crystal  space group  theory  remark  result  expt.
ditantalum silicide (Ta2Si)  I4/mcm  r2SCAN  metallic, and in good metals electrons carry most of the heat  electronic thermal conductivity by Wiedemann Franz at 300 K 21 W/(m K); bulk over shear modulus 1.85; longitudinal sound speed 5.41 km/s; transverse sound speed 3.03 km/s; mean sound speed 3.37 km/s; Debye temperature 399 K; minimum lattice thermal conductivity 1.0 W/(m K)  -
Ca2Zn3Al  Cm  r2SCAN  metallic, and in good metals electrons carry most of the heat  electronic thermal conductivity by Wiedemann Franz at 300 K 33 W/(m K); bulk over shear modulus 1.54; longitudinal sound speed 4.91 km/s; transverse sound speed 2.89 km/s; mean sound speed 3.21 km/s; Debye temperature 345 K; minimum lattice thermal conductivity 0.78 W/(m K)  -
PtAg5  P4/mmm  r2SCAN  metallic, and in good metals electrons carry most of the heat  electronic thermal conductivity by Wiedemann Franz at 300 K 250 W/(m K); bulk over shear modulus 3.46; longitudinal sound speed 3.75 km/s; transverse sound speed 1.71 km/s; mean sound speed 1.93 km/s; Debye temperature 224 K; minimum lattice thermal conductivity 0.61 W/(m K)  -
ordered SrSnAs0.5P0.5  P4mm  r²SCAN+rVV10  metallic, and in good metals electrons carry most of the heat  electronic thermal conductivity by Wiedemann Franz at 300 K (r2SCAN) 14 W/(m K); bulk over shear modulus 1.77; longitudinal sound speed 4.01 km/s; transverse sound speed 2.28 km/s; mean sound speed 2.53 km/s; Debye temperature 246 K; minimum lattice thermal conductivity 0.50 W/(m K)  -
Nb6C3N  R3  r2SCAN  metallic, and in good metals electrons carry most of the heat  electronic thermal conductivity by Wiedemann Franz at 300 K 8.2 W/(m K); bulk over shear modulus 2.25; longitudinal sound speed 7.43 km/s; transverse sound speed 3.93 km/s; mean sound speed 4.39 km/s; Debye temperature 558 K; minimum lattice thermal conductivity 1.5 W/(m K)  -
NiIrSn4  P4/mmm  r2SCAN  metallic, and in good metals electrons carry most of the heat  electronic thermal conductivity by Wiedemann Franz at 300 K 60 W/(m K); bulk over shear modulus 2.56; longitudinal sound speed 4.17 km/s; transverse sound speed 2.11 km/s; mean sound speed 2.37 km/s; Debye temperature 257 K; minimum lattice thermal conductivity 0.62 W/(m K)  -
Mg2PtAg  Fm-3m  r2SCAN  metallic, and in good metals electrons carry most of the heat  electronic thermal conductivity by Wiedemann Franz at 300 K 160 W/(m K); bulk over shear modulus 2.75; longitudinal sound speed 4.12 km/s; transverse sound speed 2.04 km/s; mean sound speed 2.29 km/s; Debye temperature 267 K; minimum lattice thermal conductivity 0.70 W/(m K)  -
LaGa2Si2  P-3m1  r2SCAN  metallic, and in good metals electrons carry most of the heat  electronic thermal conductivity by Wiedemann Franz at 300 K 19 W/(m K); bulk over shear modulus 2.27; longitudinal sound speed 4.76 km/s; transverse sound speed 2.51 km/s; mean sound speed 2.81 km/s; Debye temperature 299 K; minimum lattice thermal conductivity 0.70 W/(m K)  -
Sc2Rh5SiB2  P4/mbm  r2SCAN  metallic, and in good metals electrons carry most of the heat  electronic thermal conductivity by Wiedemann Franz at 300 K 27 W/(m K); bulk over shear modulus 2.08; longitudinal sound speed 6.63 km/s; transverse sound speed 3.59 km/s; mean sound speed 4.00 km/s; Debye temperature 509 K; minimum lattice thermal conductivity 1.4 W/(m K)  -
CoGaAl2  Cmcm  r2SCAN  metallic, and in good metals electrons carry most of the heat  electronic thermal conductivity by Wiedemann Franz at 300 K 37 W/(m K); bulk over shear modulus 1.70; longitudinal sound speed 6.26 km/s; transverse sound speed 3.59 km/s; mean sound speed 3.99 km/s; Debye temperature 495 K; minimum lattice thermal conductivity 1.3 W/(m K)  -
ZrGa2Ge  I4/mmm  r2SCAN  metallic, and in good metals electrons carry most of the heat  electronic thermal conductivity by Wiedemann Franz at 300 K 23 W/(m K); bulk over shear modulus 2.71; longitudinal sound speed 4.60 km/s; transverse sound speed 2.29 km/s; mean sound speed 2.57 km/s; Debye temperature 295 K; minimum lattice thermal conductivity 0.76 W/(m K)  -
ScTiSnN  P63mc  r2SCAN  metallic, and in good metals electrons carry most of the heat  electronic thermal conductivity by Wiedemann Franz at 300 K 36 W/(m K); bulk over shear modulus 1.53; longitudinal sound speed 6.46 km/s; transverse sound speed 3.82 km/s; mean sound speed 4.23 km/s; Debye temperature 504 K; minimum lattice thermal conductivity 1.3 W/(m K)  -
Sc4Mg3Ru  P4/mmm  r2SCAN  metallic, and in good metals electrons carry most of the heat  electronic thermal conductivity by Wiedemann Franz at 300 K (PBEsol) 22 W/(m K); bulk over shear modulus 1.69; longitudinal sound speed 5.73 km/s; transverse sound speed 3.30 km/s; mean sound speed 3.66 km/s; Debye temperature 391 K; minimum lattice thermal conductivity 0.88 W/(m K)  -
WPt2  Cmcm  r2SCAN  metallic, and in good metals electrons carry most of the heat  electronic thermal conductivity by Wiedemann Franz at 300 K 32 W/(m K); bulk over shear modulus 3.08; longitudinal sound speed 4.64 km/s; transverse sound speed 2.21 km/s; mean sound speed 2.49 km/s; Debye temperature 299 K; minimum lattice thermal conductivity 0.82 W/(m K)  -
Ca2AlSi  Amm2  r2SCAN  metallic, and in good metals electrons carry most of the heat  electronic thermal conductivity by Wiedemann Franz at 300 K 21 W/(m K); bulk over shear modulus 1.30; longitudinal sound speed 6.64 km/s; transverse sound speed 4.09 km/s; mean sound speed 4.51 km/s; Debye temperature 453 K; minimum lattice thermal conductivity 0.94 W/(m K)  -
HfN  P63/mmc  r2SCAN  metallic, and in good metals electrons carry most of the heat  electronic thermal conductivity by Wiedemann Franz at 300 K 23 W/(m K); bulk over shear modulus 1.44; longitudinal sound speed 6.20 km/s; transverse sound speed 3.72 km/s; mean sound speed 4.12 km/s; Debye temperature 541 K; minimum lattice thermal conductivity 1.5 W/(m K)  HfN (NaCl type, Fm-3m): Debye temperature = 291 K (298 K, diffraction, X-ray Debye-Waller factors)
ScRu4Sn3  I4/mmm  r2SCAN  metallic, and in good metals electrons carry most of the heat  electronic thermal conductivity by Wiedemann Franz at 300 K 140 W/(m K); bulk over shear modulus 1.87; longitudinal sound speed 5.67 km/s; transverse sound speed 3.17 km/s; mean sound speed 3.53 km/s; Debye temperature 415 K; minimum lattice thermal conductivity 1.0 W/(m K)  -
Ti2Nb2C3  C2/m  r2SCAN  metallic, and in good metals electrons carry most of the heat  electronic thermal conductivity by Wiedemann Franz at 300 K 26 W/(m K); bulk over shear modulus 1.63; longitudinal sound speed 8.00 km/s; transverse sound speed 4.65 km/s; mean sound speed 5.15 km/s; Debye temperature 670 K; minimum lattice thermal conductivity 1.8 W/(m K)  -
Ba2Al7Ge  P-4m2  r2SCAN  metallic, and in good metals electrons carry most of the heat  electronic thermal conductivity by Wiedemann Franz at 300 K 30 W/(m K); bulk over shear modulus 1.48; longitudinal sound speed 5.25 km/s; transverse sound speed 3.13 km/s; mean sound speed 3.46 km/s; Debye temperature 359 K; minimum lattice thermal conductivity 0.78 W/(m K)  -
Pt2CuAl  I4/mmm  r2SCAN  metallic, and in good metals electrons carry most of the heat  electronic thermal conductivity by Wiedemann Franz at 300 K 180 W/(m K); bulk over shear modulus 2.69; longitudinal sound speed 4.73 km/s; transverse sound speed 2.36 km/s; mean sound speed 2.64 km/s; Debye temperature 328 K; minimum lattice thermal conductivity 0.91 W/(m K)  -
ScNiAl  P-62m  r2SCAN  metallic, and in good metals electrons carry most of the heat  electronic thermal conductivity by Wiedemann Franz at 300 K 20 W/(m K); bulk over shear modulus 3.68; longitudinal sound speed 5.89 km/s; transverse sound speed 2.63 km/s; mean sound speed 2.97 km/s; Debye temperature 352 K; minimum lattice thermal conductivity 0.99 W/(m K)  -
NiAlGe  F-43m  r2SCAN  metallic, and in good metals electrons carry most of the heat  electronic thermal conductivity by Wiedemann Franz at 300 K 99 W/(m K); bulk over shear modulus 2.31; longitudinal sound speed 5.99 km/s; transverse sound speed 3.14 km/s; mean sound speed 3.51 km/s; Debye temperature 428 K; minimum lattice thermal conductivity 1.1 W/(m K)  -
Sc6Se5  C2/m  r2SCAN  metallic, and in good metals electrons carry most of the heat  electronic thermal conductivity by Wiedemann Franz at 300 K 6.3 W/(m K); bulk over shear modulus 2.05; longitudinal sound speed 5.22 km/s; transverse sound speed 2.84 km/s; mean sound speed 3.16 km/s; Debye temperature 340 K; minimum lattice thermal conductivity 0.79 W/(m K)  -
NiCu3  Cmmm  r2SCAN  metallic, and in good metals electrons carry most of the heat  electronic thermal conductivity by Wiedemann Franz at 300 K 260 W/(m K); bulk over shear modulus 2.76; longitudinal sound speed 5.37 km/s; transverse sound speed 2.66 km/s; mean sound speed 2.98 km/s; Debye temperature 398 K; minimum lattice thermal conductivity 1.2 W/(m K)  -